SnAs2Se2Te2, atomically thin sheet
functional: HSE
remark: doubtful
ionization potential (IP): 4.86 eV

PtPdSn2 (P-3m1)
functional: optB86b-vdW
average DOS within approximately ±0.2 eV of the Fermi level: 0.424 states/eV per atom
average Fermi velocity: 8.676 10⁵ m/s

Ba2TiMoO6 (P4/mmm), (001)-plane biaxial strain: -1.5%
functional: PET-OMAD-S (machine-learned potential)
mean atomic volume: 12.5 Å3/atom

ZrTaF6 (I4/mmm), in the ZrVF6 lattice
functional: GGA-PBEsol
average DOS within approximately ±0.4 eV of the Fermi level: 0.678 states/eV per atom